wurtzite silicon carbide, (10-10) face, 10.7 Å thick hydrogen-passivated film; PBEsol; surface energy relative to the bulk and H2 molecules -0.002 J/m²
trigonal ordered Si0.5Ge0.5 (P-3m1, no. 164), (11-20) face, 7.9 Å thick hydrogen-passivated film; PBE; surface energy relative to the bulk and H2 molecules 0.225 J/m²
hexagonal-diamond germanium (P6_3/mmc, no. 194), (10-11) face, 7.8 Å thick hydrogen-passivated film; PBE; surface energy relative to the bulk and H2 molecules 0.380 J/m²